Computed values

| Formula | Space group | Case | Theory | Work function φ [eV] |
|---|---|---|---|---|
| (110) Tc2Si surface | I4/mmm, #139 | - | DFT-r2SCAN | 4.59 |
| (116) Mg2BaSi2 surface | I4/mmm, #139 | - | DFT-r2SCAN | 3.43 |
| (0001) Y2Cu2O3HSeS surface | R-3m, #166 | - | r2SCAN+D4 | 1.65 |
| HfZn | Pm-3m | (221) surface | DFT-PBEsol | 4.01 |
| (105) Ni2YSi2 surface | I4/mmm, #139 | NSP calculation | DFT-r2SCAN | 3.88 |
| (10-10) In2PtPd surface | P-3m1, #164 | - | DFT-r2SCAN | 4.01 |
| (111) CuPdSc3 surface | P4/nmm, #129 | - | DFT-r2SCAN | 3.30 |
| C16 Zr2Ni | I4/mcm | (332) surface, no spin | DFT-r2SCAN | 3.82 |
| Au2InBi2 | P63/mmc | (11-22) surface | r2SCAN+rVV10 | 4.16 |
| (0001) Au2VTa2C2 surface | R-3m, #166 | - | DFT-r2SCAN | 4.25 |
| HfZr2Si | P42/n | (100) surface | DFT-r2SCAN | 3.48 |
| (121) Ga2Mn surface | P-1, #2 | - | DFT-r2SCAN | 4.15 |